Calculated properties

SnS2, Se substituting for S in a sheet, 1 in 24 by PBE+D3(BJ) -> electron affinity χ 5.22 eV
tetragonal Sn3MgO4 [I4mm], isolated sheet, 1 layer by PBE+D3(BJ) (remark: doubtful) -> electron affinity χ 1.94 eV
monoclinic AlBN2 [Cm], (010) face, 6.7 Å film by HSE06@PBE -> electron affinity χ 2.69 eV
ordered In0.75Ga0.25Te0.5Se0.25S0.25, isolated sheet by HSE06 -> electron affinity χ 4.14 eV
rhombohedral ordered In0.5Al0.5P0.5Sb0.5 [R3m], (11-20) face, 8.4 Å film by PBEsol -> electron affinity χ 4.10 eV
orthorhombic SnAg2BaS4 [I222], (001) face, 12.5 Å film by PBEsol+D3(BJ) -> electron affinity χ 4.05 eV
wurtzite AlN [P63mc], (10-10) face, 10.8 Å film by BLYP -> electron affinity χ 2.43 eV; vs measured: AlN (wurtzite, P63mc): electron affinity = 1.9 eV (298 K)
monoclinic ordered In0.5Ga0.25Al0.25As [Cm], (010) face, 4.2 Å film by PBE -> electron affinity χ 3.41 eV
Si2N2O, (110) film, about 14 Å thick, with Sb for the outermost N by revPBE+D3 -> electron affinity χ 4.14 eV
orthorhombic TaSrNO2 [Pmc21], (010) face, 23.0 Å film by r2SCAN -> electron affinity χ 3.91 eV
3C-SiC [F-43m], (110) face, 6.2 Å film, hydrogen-capped by HSE06@PBE -> electron affinity χ 2.32 eV
orthorhombic TiSiO4 [Cmmm], (100) face, 12.6 Å film by PBE -> electron affinity χ 6.21 eV
monoclinic ordered SnS0.5Se1.5 [Pc], isolated sheet, 2 layers by LDA (remark: doubtful) -> electron affinity χ 5.49 eV
rhombohedral CsGeCl3 [R3m], (11-20) face, 7.7 Å film by r2SCAN -> electron affinity χ 2.46 eV
BaCO3 [R3m], (11-20) surface, 10.8 Å film by r2SCAN+rVV10 -> electron affinity χ 0.87 eV
BN, isolated sheet by revPBE+D3(BJ) -> electron affinity χ 1.05 eV